| Compound | Symmetry | Theory | Result |
|---|---|---|---|
| Hf4GaC2Sb | P-6m2 | r²SCAN | interband ε2 (0.5 eV) 61; interband ε2 (0.75 eV) 51; interband ε2 (1 eV) 35; interband ε2 (1.25 eV) 27; interband ε2 (1.5 eV) 23; interband ε2 (2 eV) 15 |
| La3Au5Zn6 | Immm | r²SCAN | interband ε2 (3 eV) 8.5; interband ε2 (5 eV) 7.9 |
| NbNi2Ir | Cmcm | r²SCAN | interband ε2 (0.5 eV) 42; interband ε2 (0.75 eV) 38; interband ε2 (1 eV) 48; interband ε2 (1.25 eV) 52; interband ε2 (1.5 eV) 48; interband ε2 (2 eV) 41 |
| RhPt8 | I4/mmm | r²SCAN | interband ε2 (3 eV) 12; interband ε2 (5 eV) 4.5 |
| ZrV8W3 | P3m1 | r²SCAN | interband ε2 (0.5 eV) 55; interband ε2 (0.75 eV) 45; interband ε2 (1 eV) 51; interband ε2 (1.25 eV) 45; interband ε2 (1.5 eV) 43; interband ε2 (2 eV) 36 |
| MgZrAg2 | No. 123 | r²SCAN | interband ε2 (0.5 eV) 44; interband ε2 (0.75 eV) 39; interband ε2 (1 eV) 30; interband ε2 (1.25 eV) 16; interband ε2 (1.5 eV) 9.2; interband ε2 (2 eV) 7.5 |
| AgNi2AuO4 | No. 187 | r2SCAN+U | interband ε2 (3 eV) 4.1; interband ε2 (5 eV) 7.0 |
| La6Sb3P2Te | No. 12 | r2SCAN+rVV10 | interband ε2 (3 eV) 10; interband ε2 (5 eV) 7.9 |
| Ta3Nb2In | No. 12 | r²SCAN | interband ε2 (0.5 eV) 123; interband ε2 (0.75 eV) 72; interband ε2 (1 eV) 49; interband ε2 (1.25 eV) 38; interband ε2 (1.5 eV) 33; interband ε2 (2 eV) 23 |
| HfAs2 | No. 129 | r²SCAN | interband ε2 (0.5 eV) 30; interband ε2 (0.75 eV) 22; interband ε2 (1 eV) 15; interband ε2 (1.25 eV) 8.9; interband ε2 (1.5 eV) 14; interband ε2 (2 eV) 20 |
| Ti2Pd3Au6 | C2/m | r²SCAN | interband ε2 (3 eV) 22; interband ε2 (5 eV) 6.6 |
| Ta2MoSi6 | No. 21 | r²SCAN | interband ε2 (3 eV) 22; interband ε2 (5 eV) 22 |
| ThOs2Si2 | No. 139 | r²SCAN | interband ε2 (0.5 eV) 28; interband ε2 (0.75 eV) 26; interband ε2 (1 eV) 19; interband ε2 (1.25 eV) 19; interband ε2 (1.5 eV) 10; interband ε2 (2 eV) 8.3 |
| Y2MgRh5Ge2 | No. 127 | r²SCAN | interband ε2 (0.5 eV) 64; interband ε2 (0.75 eV) 45; interband ε2 (1 eV) 35; interband ε2 (1.25 eV) 27; interband ε2 (1.5 eV) 25; interband ε2 (2 eV) 16 |
| C14H16AuS6 | No. 2 | r2SCAN+rVV10 | interband ε2 (3 eV) 0.54; interband ε2 (5 eV) 1.3 |
| Mg5NiAg4 | No. 123 | r²SCAN | interband ε2 (3 eV) 5.2; interband ε2 (5 eV) 2.8 |
| Sc2Au6In | No. 12 | r²SCAN | interband ε2 (0.5 eV) 66; interband ε2 (0.75 eV) 43; interband ε2 (1 eV) 31; interband ε2 (1.25 eV) 28; interband ε2 (1.5 eV) 23; interband ε2 (2 eV) 18 |
| Sc3RuZn2 | No. 65 | r²SCAN | interband ε2 (3 eV) 13; interband ε2 (5 eV) 8.9 |
| YPt2Ge3 | No. 12 | r²SCAN | interband ε2 (0.5 eV) 56; interband ε2 (0.75 eV) 40; interband ε2 (1 eV) 35; interband ε2 (1.25 eV) 29; interband ε2 (1.5 eV) 28; interband ε2 (2 eV) 24 |
| Zr3NiPt2ZnAl2 | No. 38 | r²SCAN | interband ε2 (0.5 eV) 30; interband ε2 (0.75 eV) 30; interband ε2 (1 eV) 29; interband ε2 (1.25 eV) 29; interband ε2 (1.5 eV) 31; interband ε2 (2 eV) 27 |
| SrZn3Al2 | No. 191 | r²SCAN | interband ε2 (0.5 eV) 35; interband ε2 (0.75 eV) 46; interband ε2 (1 eV) 55; interband ε2 (1.25 eV) 46; interband ε2 (1.5 eV) 35; interband ε2 (2 eV) 26 |
| CaPt2Ge | Cmcm | r²SCAN | interband ε2 (0.5 eV) 28; interband ε2 (0.75 eV) 32; interband ε2 (1 eV) 26; interband ε2 (1.25 eV) 25; interband ε2 (1.5 eV) 23; interband ε2 (2 eV) 16 |
| Sr2PdAgP2 | No. 187 | r²SCAN | interband ε2 (3 eV) 8.9; interband ε2 (5 eV) 7.2 |
| BaPt3GeP | Cmcm | r²SCAN | interband ε2 (0.5 eV) 20; interband ε2 (0.75 eV) 12; interband ε2 (1 eV) 10; interband ε2 (1.25 eV) 16; interband ε2 (1.5 eV) 17; interband ε2 (2 eV) 15 |
| BaHfSe3 | No. 194 | r2SCAN+rVV10 | interband ε2 (3 eV) 7.5; interband ε2 (5 eV) 9.3 |
| Y3NbN4 | No. 65 | r²SCAN | interband ε2 (0.5 eV) 23; interband ε2 (0.75 eV) 4.3; interband ε2 (1 eV) 2.3; interband ε2 (1.25 eV) 4.3; interband ε2 (1.5 eV) 9.0; interband ε2 (2 eV) 3.1 |
| C15 NpNi2 | - | r²SCAN | interband ε2 (0.5 eV) 68; interband ε2 (0.75 eV) 65; interband ε2 (1 eV) 63; interband ε2 (1.25 eV) 56; interband ε2 (1.5 eV) 43; interband ε2 (2 eV) 26 |
| SrPdAu4 | No. 216 | r²SCAN | interband ε2 (3 eV) 11; interband ε2 (5 eV) 4.8 |
| HgGeSb2 | I-42d | r2SCAN+rVV10 | interband ε2 (3 eV) 14; interband ε2 (5 eV) 8.3 |
| Ca3AgGe3 | C2/m | r²SCAN | interband ε2 (0.5 eV) 10; interband ε2 (0.75 eV) 8.6; interband ε2 (1 eV) 10; interband ε2 (1.25 eV) 11; interband ε2 (1.5 eV) 9.9; interband ε2 (2 eV) 14 |
| Ni5Si3 | P63/mcm | r²SCAN | interband ε2 (0.5 eV) 36; interband ε2 (0.75 eV) 21; interband ε2 (1 eV) 16; interband ε2 (1.25 eV) 24; interband ε2 (1.5 eV) 28; interband ε2 (2 eV) 18 |
| Li5MgAu6 | P2/m | r²SCAN | interband ε2 (3 eV) 4.5; interband ε2 (5 eV) 2.9 |